When substitutional Y on the Zr site (Y_Zr) in ordered Hf0.5Zr0.5O2 (Cmmm, no. 65) is calculated with DD-RSH-CAM, the Y off-site displacement, q = +1 is 0.10 Å.
When substitutional B on the C site neighboring substitutional Al on the Si site (B_C–Al_Si) in 4H-SiC (most stable geometry for each charge state) is calculated with DD-r²SCAN (remark: not checked against measurements), the defect relaxation volume for q = 0 is 8.3 Å^3, the rate of change of formation energy with (001) in-plane biaxial tensile strain at charge 0 is -170 meV/%, the strain derivative of the defect formation energy for uniaxial stress along [100] (tensile strain positive), charge state 0, minimum over defect orientations is -144 meV/% and the dE_f/dε for uniaxial stress ∥ [100] (ε > 0 in tension, q = 0, max. over orientations) is -30 meV/%.
When substitutional Lu on the Hf site neighboring substitutional F on the O site (Lu_Hf–F_O) in m-HfO2 (charge -1, spin 1/2, on the O site with 3 Hf at a mean 2.08 Å, about C1 symmetry, nucleus: Hf with 7 O at 2.07 to 2.25 Å, 3.2 Å from the atom with the most spin) is calculated with DD-PBE0 on HSE06 geometries, the spin density integrated over the atom's Voronoi cell is 0.164 electrons.
We ran ωB97X-D3(BJ) on gaseous V(NtBu)Br3 (name: tribromo(tert-butylimido)vanadium) and found that its zero-point energy is 3.565 eV.
We ran PBEsol on the band of the bend of OH bonded to Si (mixed with the Si-O stretch of OH bonded to Hf and Si; motion of the slab's own bonds; one mode per cell) at the reacting site after the step O-Hf(OMe)3* + H2S → O-Hf(OMe)2(SH)* + MeOH (earlier: Hf(OMe)4 monomer binds at O-H and loses OMe as MeOH) on α-cristobalite SiO2(101) with a single-silanol density of 4.9 nm⁻² (cell area 1.6 nm²) (remark: not checked against measurements; the product may have lower forms; less sure, as it couples to atoms that were held; rough, from few k-points) and found that its per-cell infrared absorption intensity summed over x and y in the surface plane is 300 km/mol.
We ran HISS on a vacancy of O in rhombohedral LaAlO3 (R-3c) (net spin 1 μB at charge +1 and 0 μB at charge 0) (remark: such values missed their lab check) and found that its PL band width W(0 K) for hole capture by the 0 state is 0.57 eV.
When an N vacancy near the interface of SiO2 on the polar faces of Al0.25Ga0.75N (3.2 Å deep in Al0.25Ga0.75N from interface 2, the N-polar (000-1) face of Al0.25Ga0.75N in contact with SiO2, coordinated by 2 Al and 2 Ga) is calculated with HISS (remark: one site in one model; includes a wider rearrangement of the stack; the same calculation in HSE06 missed its lab check), the +3/+2 trap level above the Al0.25Ga0.75N valence band edge is 1.63 eV.
When an O atom (bonded to 1 In and 2 Ga; 1.59 Å from the defect) at interstitial H (charge +1; as a hydroxyl; nearest metals Zn at 2.3 Å, In at 2.4 Å, Ga at 2.6 Å, In at 2.6 Å and Ga at 2.8 Å) in non-crystalline In–Ga–Zn oxide with [In]:[Ga]:[Zn] = 1:2:1 is calculated with LAK on r²SCAN geometries (remark: such values missed their lab check; a learned potential made the glass), the C_Q(¹⁷O) is 3.57 MHz.
We ran RPBE-D3(0) on r²SCAN+rVV10 geometries on one He atom on suspended single-layer 1H-MoS2 with one upper-face S replaced by O (at the saddle point for passage through the sheet) and found that its magnitude of the largest atomic moment opposing the main one, in its PAW sphere is 0.35 μ_B and its magnitude of the largest atomic moment in its PAW sphere is 0.38 μ_B.
When H2O* decomposition to OH* and H* on the (211) face of iridium carrying 1.6 acetylacetonate groups per square nanometer (1.82 nm² cell, acac: acetylacetonate) is calculated with harmonic transition-state theory on RPBE//rev-vdW-DF2 (remark: the layer rearranges into a lower form than its reference; the layer has a lower arrangement that the search missed; counts from the reactant's rearranged layer; the top may be too high, as its layer is in a higher form than the reactant's; the search may have missed a lower arrangement of the layer), the log₁₀ of the forward rate constant k_f (s⁻¹) at 200 °C is 3.7, the log₁₀ of the forward rate constant k_f (s⁻¹) at 300 °C is 5.3 and the log₁₀ of the forward rate constant k_f (s⁻¹) at 400 °C is 6.5.
We ran DD-r²SCAN on substitutional W on the Ga site (W_Ga) in ZB GaAs (most stable geometry for each charge state) and found that its relaxation volume ΔV_rel of the -1 charge state, Fermi energy at the valence band edge is 3.1 Å^3, its relaxation volume of the defect with charge -1, electron chemical potential at the CBM is -15.2 Å^3, its strain derivative of the defect formation energy, dE_f/dε, for biaxial tension in the (001) plane, q = -1, E_F at the VBM is -16 meV/% and its dE_f/dε (uniaxial stress ∥ [110], tensile ε > 0, q = -1, E_F = E_VBM) is -8 meV/%.
We ran r²SCAN-D4/SMD//B3LYP-D4 on the aqueous cleavage of the B-O bond of B(OH)2-OSi(OH)3 (a cluster model of borosilicate glass) by HF (1 further explicit water, etchant at 1 mol/L, associative path) (remark: this method missed its lab check) and found that its overall free-energy barrier ΔG‡ (25 °C, largest climb from the reactants or any earlier minimum) is 60.5 kJ/mol and its decadic logarithm of the Eyring–Polanyi rate per bond in s⁻¹ at 25 °C with etchant at 1 mol dm⁻³ is 2.2.
We ran r²SCAN-D4//ωB97X-D3(BJ) on the reaction of GeCl3OCH3 with CH3OH to form GeCl2(OCH3)2 and HCl in the gas phase (remark: the same calculation in ωB97M-V missed its lab check on activation energies) and found that its activation enthalpy ΔH‡ at 298 K for the singlet pathway from isolated reactants is 44.9 kJ/mol.
We ran transition-state theory with Eckart tunneling on ωB97M-V//ωB97X-D3(BJ) on the reaction of SiH3N(CH3)2 with CH3C(O)OH to form SiH3OC(CH3)(O) and HN(CH3)2 in the gas phase (remark: this method missed its lab check on rates; overstated, as the saddle lies below the reactants) and found that its log10 per-collision reaction probability (HPL, 100 °C) is -2.9, its log10 per-collision reaction probability (HPL, 200 °C) is -3.6, its log10 per-collision reaction probability (HPL, 300 °C) is -4.1 and its log10 per-collision reaction probability (HPL, 400 °C) is -4.3.
We ran r2SCAN on substitutional As on the O site (As_O) in α-Al2O3 (R-3c, no. 167) (overall spin moment 0 μB when the defect charge is +1, 1 μB when it is 0) and found that its ΔQ (+1/0) is 6.53 amu^½ Å and its maximum displacement of any atom between the q = +1 and q = 0 geometries is 0.67 Å.
We ran CCSD(T)//ωB97X-D3(BJ) on the exchange reaction SnH3(CH3)(g) + BH3(g) → SnH4(g) + BH2CH3(g) (remark: not checked against measurements) and found that its enthalpy of reaction at 298 K is -25.4 kJ/mol.
We ran HSE06 on r²SCAN geometries on an O atom (bonded to 1 In, 1 Ga and 1 Zn; 2.55 Å from the defect) at an O vacancy holding one H (charge -1; as H on metal; the missing O was bonded to 1 In and 2 Ga; nearest metals Ga at 1.9 Å, Ga at 2.0 Å, In at 2.3 Å, In at 3.0 Å and Zn at 3.5 Å) in non-crystalline In–Ga–Zn oxide with [In]:[Ga]:[Zn] = 2:1:1 (remark: such values missed their lab check; a learned potential made the glass; it may ionize in a larger cell; metals trap two of the electrons, and in HSE06 such forms are almost never as stable as charge +1) and found that its C_Q(¹⁷O) is 4.58 MHz.
We ran LAK on r²SCAN geometries on an In atom (bonded to 5 O at 2.05 to 2.30 Å) in amorphous In-Zn oxide (In:Zn = 5:1) (defect-free, quenched sample 3) (remark: such values missed their lab check, which had only other elements; a learned potential made the glass) and found that its C_Q (e²qQ/h) of ¹¹⁵In is -195 MHz.
When substitutional O on the N site neighboring substitutional Li on the Ga site (O_N–Li_Ga) in wurtzite GaN (P6_3mc, no. 186) (charge 0, spin 1/2, about Cs symmetry, nucleus: Ga with 4 N at 1.94 to 1.95 Å, 4.38 Å from the atom with the most spin, mean of 2 alike) is calculated with r²SCAN on HSE06 geometries (remark: the isotropic part lacks core polarization; in a test radical the isotropic part was over 25% off the all-electron value), the isotropic hyperfine parameter a(⁶⁹Ga) is -10.4 MHz and the ⁶⁹Ga anisotropic hyperfine parameter b (A∥ = a + 2b) is 0.88 MHz.
We ran HSE06 on antisite Si on the N sublattice neighboring substitutional Ge on the Si site (Si_N–Ge_Si) in β-Si3N4 (P6_3/m, no. 176) (charge +2, spin 1/2, on the N site with 3 Si at a mean 1.74 Å, about Cs symmetry, nucleus: N with 3 Si at 1.73 to 1.74 Å, 3.32 Å from the atom with the most spin, mean of 2 alike) and found that its principal component of A(¹⁴N) with the smallest absolute value is 10.9 MHz, its intermediate-magnitude principal value of the ¹⁴N hyperfine tensor is 11.3 MHz, its A(¹⁴N) principal value (largest in magnitude) is 16.3 MHz and its core-polarization correction to the ¹⁴N Fermi-contact hyperfine coupling is -1.22 MHz.
We ran r2SCAN on the Mo-C pair (Mo on Ru's site and interstitial C) in Ru (P63/mmc) (96-site supercell, 4.53 Å apart, sharing 1 host neighbour, C beside 6 Ru) and found that its shortest C-Ru interatomic distance is 1.99 Å.
We ran rev-vdW-DF2 on a bilayer of SnSSe (S-Sn-Se from the bottom) on ZrS2 in AbC CaB stacking (sites lettered from the bottom, anions in capitals, strained to a common lattice) (remark: not checked against measurements) and found that its electrostatic potential offset between vacuum plateaus (top minus bottom) is 451.2 mV.
When a Ga atom (bonded to 4 O; 2.55 Å from the defect) at interstitial H (charge +1; as a hydroxyl; nearest metals Ga at 2.3 Å, Zn at 2.4 Å, Ga at 2.5 Å, Ga at 2.5 Å and Zn at 2.6 Å) in amorphous Ga-Zn-O with Ga:Zn = 2:1 is calculated with r2SCAN (remark: such values missed their lab check; a learned potential made the glass), the NQCC C_Q for Ga-71 is 12.7 MHz and the quadrupolar asymmetry parameter η_Q is 0.70.
When interstitial Ga near the interface of amorphous Al2O3 on amorphous InGaZn4O7 (1.0 Å into the amorphous InGaZn4O7 from interface 1, bonded to 5 O at charge +3, bonded to 3 O + 1 Zn at charge +1) is calculated with r2SCAN (remark: one site in one model; one charge is only metastable; includes a wider rearrangement of the stack; the defect moves or rebonds away from this site; the same calculation in HSE06 missed its lab check), the thermodynamic charge-state transition energy (+3/+2) measured from the valence band top of amorphous InGaZn4O7 is 2.82 eV and the thermodynamic charge-state transition energy (+3/+1) measured from the valence band top of amorphous InGaZn4O7 is 2.04 eV.
We ran HSE06 on r²SCAN geometries on a Ga atom (bonded to 4 O; 3.16 Å from the defect) at an O vacancy holding two H (charge +2; as one H on metal and a hydroxyl; the missing O was bonded to 1 In and 2 Ga; nearest metals Ga at 1.8 Å, Ga at 1.9 Å, In at 2.5 Å, Ga at 3.2 Å and Ga at 3.6 Å) in amorphous In-Ga oxide (In:Ga = 1:5) (remark: such values missed their lab check; a learned potential made the glass) and found that its NQCC C_Q for Ga-71 is -20.4 MHz.
When the reaction Si-H* + InMe2(dmp) → Si-InMe(dmp)* + CH4 (ligand exchange on a hydrogen-ended surface; dmp = 3-dimethylaminopropyl) on hydrogen-passivated Si(100)-2×1 surface with one H bonded to each dimer Si atom (1.18 nm² supercell) is calculated with r²SCAN+rVV10 (remark: its k-points omit Γ, so the gap may be too wide), the E_LUMO − E_vac of the slab after reaction, with any gaseous byproduct removed is -2.67 eV.
We ran LAK on r²SCAN geometries on a Ga atom (bonded to 5 O; to 6 O without the defect; 3.89 Å from the defect) at an O vacancy (charge +2; the missing O was bonded to 3 Ga; nearest metals Ga at 1.7 Å, Ga at 2.4 Å, Ga at 2.7 Å, Ga at 2.9 Å and Ga at 3.2 Å) in amorphous Ga-Zn oxide (Ga:Zn = 5:1) (remark: such values missed their lab check; a learned potential made the glass) and found that its NQCC C_Q for Ga-71 is -20.0 MHz.
We ran BEEF-vdW on rev-vdW-DF2 geometries on an ordered monolayer of the amine C10H6F17N (R-NH2 → RNH2*, R = 1H,1H,2H,2H-perfluorodecyl) on (111) face of bare nickel (remark: not checked against measurements; a small difference, which magnifies errors) and found that its incremental reaction energy per added molecule (2.40 → 2.75 nm⁻², negative if exothermic) is -1.0 eV and its incremental reaction energy per added molecule (2.75 → 3.21 nm⁻², negative if exothermic) is -0.7 eV.
When a C atom (in C12H33HfN4; bonded to 3 H and C; one of 4 alike) of reacted Hf(NEtMe)4 (turned into C12H33HfN4 (with H from the slab, on Ga and O)) on OH-terminated amorphous InGaZnO4 (6.9 OH nm⁻²) (surface concentration Γ = 0.43 nm⁻²) is calculated with r²SCAN+rVV10 (remark: one small patch, and a learned potential made the glass; the surface is metastable, as it has a lower form; other products may be lower), the interatomic distance between bonded C and H atoms is 1.09 Å, the length of the C–C bond is 1.53 Å and the height z (z = 0 at the top heavy atom of the adsorbate-free surface) is 5.1 Å.
When a freestanding anatase-phase (I41/amd) TiO2 nanosheet with (101) faces and 6 cation layers (2 × 1 lateral supercell, no passivation, La_Ti ×2 and V_O ×1 per 39 Å² cell, dopants in the outermost cation plane) is calculated with one-shot HSE06 on r²SCAN+rVV10 orbitals and geometries (remark: not checked against measurements; one-shot gaps come out too wide in this compound; the k-mesh can miss a band edge), the χ (dopant-side surface) is 3.16 eV, the electron affinity of the far surface is 4.20 eV and the computed band gap (counting any surface states) is 3.87 eV.
We ran DD-r²SCAN on substitutional N on the O site neighboring substitutional Ge on the Y site (N_O–Ge_Y) in bixbyite Y2O3 (most stable geometry for each charge state) (remark: not checked against measurements) and found that its ε(+1/0) − E_v is 2.92 eV, its pressure derivative of the (+1/0) level position above the valence-band maximum is -7 meV/GPa and its pressure coefficient of E_C − ε(+1/0) is 36 meV/GPa.
When an O atom (neighbours Zn at 1.93 Å (which has 5 O), Ga at 1.94 Å (3 O), Zn at 2.10 Å (4 O), Zn at 2.10 Å (4 O); 3.27 Å from the defect) at an O vacancy (charge 0; the missing O was bonded to 2 Ga and 2 Zn; nearest metals Zn at 1.5 Å, Ga at 1.5 Å, Zn at 2.3 Å, Ga at 2.3 Å and Ga at 3.5 Å) in amorphous In-Ga-Zn oxide (In:Ga:Zn = 1:3:2) (1 eV broadening, energy scale calibrated to ZnO's measured peak) is calculated with r²SCAN with a full core hole (remark: such values missed their lab check; a learned potential made the glass), the oxygen K-edge XAS onset (0.25 Mb cross-section threshold) is 532.13 eV, the centre of gravity of the oxygen K-edge X-ray absorption spectrum over 528–548 eV is 538.63 eV, the oxygen K-edge absorption peak energy (1st of 2 peaks) is 535.0 eV and the O K-edge absorption peak energy (2nd of 2 peaks) is 544.2 eV.